Computed values

low quartz (silica), N interstitial (N_i), N↑ − N↓ equivalent to 0 μB at q = -1 and 1 μB at q = -2, higher-lying local minimum at q = -1
functional: HISS
remark: a lower electronic state was found; one charge is never the lowest (negative U); one vibration describes it poorly; from an extrapolated curve; such barriers missed their lab check, and real ones can be far lower
ΔE_b for e⁻ capture (Marcus), initial charge state -1: 0.40 eV
activation barrier for capture of a hole at charge -2, Marcus model: 0.32 eV

β-silicon nitride, P substituting for Si next to a H interstitial (P_Si–H_i), N↑ − N↓ equivalent to 0 μB at q = +2 and 1 μB at q = +1, higher-lying local minimum at q = +1
functional: HISS
remark: one charge is never the lowest (negative U); the pair isn't bound at some charges; such barriers missed their lab check, and real ones can be far lower
ΔE_b for e⁻ capture (Marcus), initial charge state +2: 0.01 eV
E_b,p (classical, CC diagram, q = +1 before capture): 1.09 eV
activation barrier for capture of a hole at charge +1, Marcus model: 1.60 eV

4H-silicon carbide, B interstitial (B_i), total magnetic moment 1 μB for q = +2 and 0 μB for q = +1
functional: DD-r2SCAN
remark: other motions may carry the capture; such barriers missed their lab check, and real ones can be far lower
ΔE_b for e⁻ capture (Marcus), initial charge state +2: 0.69 eV

bixbyite In2O3 (space group Ia-3), Al on In's site, on the In site with 6 O neighbours at a mean 2.19 Å, net spin 1 μB at charge +1 and 0 μB at charge 0, in a metastable form at charge 0
functional: DD-r2SCAN
remark: from an extrapolated curve; such barriers missed their lab check, and real ones can be far lower
ΔE_b for e⁻ capture (Marcus), initial charge state +1: 0.24 eV